Simulation summary

Within DFT (PBEsol), LiMgPtAl (space group F-43m) is found to have a calculated density of 7.11 g/cc, an energy relative to competing phases of -2 meV atom⁻¹ and a DOS at E_F of 0.32 per eV per atom.